K2LaRuO6 [Fm-3m] by DFT-PBEsol => density of states within about 0.4 eV of the Fermi level 0.468 states/eV per atom
Ga₂Ni₃Ba [P1̄, no. 2] by DFT-PBEsol => density of states within about 0.4 eV of the Fermi level 0.681 states/eV per atom, shear modulus (Hill average) 27.88 GPa, Young's modulus (Hill average) 71.75 GPa, Poisson's ratio (Hill average) 0.287, longitudinal speed of sound in a polycrystal 3.638 km/s, transverse speed of sound in a polycrystal 1.990 km/s
SnNi, slab model of the (112̄0) surface, thickness of about 14 Å, with substitution of the outermost Sn by Al by DFT-r2SCAN (remark: doubtful) => density of states within about 0.2 eV of the Fermi level 0.426 states/eV per atom
Rh₃YB₂ [P6/mmm, no. 191] by vdW-DF => density of states within about 0.4 eV of the Fermi level 0.389 states/eV per atom
La9AlSn2 [P4/mmm], In substituting for Sn, 1 in 4 by DFT-r2SCAN => lattice constant a 5.031 Å, lattice constant c 15.11 Å, mean distance from the doped site to its 12 nearest neighbours 3.585 Å, change in volume per atom 0.267 %
Ti2AgAl3 [Cmmm], (010) surface, 6.2 Å film by PBEsol+DMFT => largest lasting moment of a d shell in the paramagnet 0.562 μB, largest instantaneous moment of a d shell 1.770 μB, mass enhancement of the quasiparticles 1.439
BiAgNi₆ [P4/mmm, no. 123] by DFT-r2SCAN => elastic constant C13 134.5 GPa, elastic constant C33 214.7 GPa, elastic constant C44 84.01 GPa, largest spin moment on one atom 0.444 μB, Poisson's ratio (Hill average) 0.334, longitudinal speed of sound in a polycrystal 4.730 km/s
OsGe [P2₁3, no. 198] by GW (G0W0@PBEsol) => onset of strong absorption (10 per μm) 1.186 eV, reflectance at 589 nm 48.56 %, refractive index at 589 nm 4.847, extinction coefficient at 589 nm 1.871, refractive index at 193 nm 3.230, extinction coefficient at 193 nm 2.714